DFT results

ordered NiAs$_{0.5}$P$_{0.5}$ (No. 14), (100) surface plane, slab: large by the study of adsorption in BEEF-vdW (on RPBE's structures) → spread of the adsorption energy of H over BEEF-vdW's ensemble 0.11 eV, spread of the adsorption energy of S over BEEF-vdW's ensemble 0.12 eV, spread of the adsorption energy of H less that of S over BEEF-vdW's ensemble 0.14 eV
TaS$_2$Cl$_2$ (No. 70) by r²SCAN → net magnetic moment 0.00 μB per atom
Al$_5$As$_3$Se$_3$ (No. 26), (100) surface plane by r2SCAN+rVV10 → surface energy 0.71 J/m²
Sr$_9$Bi$_3$Ir$_8$O$_{36}$ (No. 146) by HSE06 → computed least direct gap 0.56 eV
marcasite-type RuAs$_2$ (No. 58) by an optimally tuned hybrid with spin-orbit coupling → computed band gap 0.71 eV [experimental value: band gap 0.8 eV]
GaTi$_2$CO$_2$ (No. 166) by r²SCAN → bulk modulus 114 GPa
Ge2P2S6 (R-3) by r2SCAN+rVV10 → net magnetic moment 0.00 μB per atom
CsLaSi$_2$Te$_2$O$_{12}$ (No. 147) by r2SCAN+rVV10 → mean surface energy of the equilibrium shape 0.75 J/m², share of the equilibrium shape on its main form of face 43 %, flatness of the equilibrium shape 2.01, elongation of the equilibrium shape 1, sphericity of the equilibrium shape 0.84, formation energy of a 5 nm particle -2.162 eV per atom
RbNaLiTlF$_6$ (No. 4) by HSE06 → computed least direct gap 5.15 eV, computed band gap with spin-orbit coupling 5.10 eV
Zn$_2$NiO$_4$ (No. 91) by r2SCAN+U → formation energy -1.31 eV per atom
RbPtGa6 (P4/mmm), (001) surface by r²SCAN → work function 2.11 eV
RaAgAuGeS$_4$ (No. 5) by r²SCAN → density 5.91 g/cm³, energy above competing phases 0 meV/atom, cohesive energy 3.80 eV/atom